Computed values

formula	space group	theory	remark	result
tetragonal La2MnRh3Ge4	No. 115	r2SCAN meta-GGA	-	DOS at the Fermi level 0.60 per eV per atom
CoS	P63/m	r2SCAN meta-GGA	With all its spins parallel, the crystal lies 33 meV per spin above this order in r2SCAN, which is far less than in the model. So its spins don't follow the model, and none of these values can be relied on	mean local plus induced spin moment per Co atom 1.58 Bohr magnetons